TaPd₂(001) surface [I4/mmm, No. 139], t_film = 12.5 Å by HSE06 (remark: doubtful: it includes the strain energy of another functional's geometry) → γ_surf 2.2 J/m2